DFT results

Compound; System; Functional; Remark; Defect charge transition energy (0/-2) above the valence band edge of orthorhombic Hf0.5Zr0.5O2 [eV]
O vacancy with 2 La in place of Hf and Zr beside it near the interface of orthorhombic Hf0.5Zr0.5O2(100) on amorphous SiO2; 0.3 Å into the orthorhombic Hf0.5Zr0.5O2 from interface 1; HISS; "one site in one model; the same calculation in HSE06 missed its lab check"; 5.63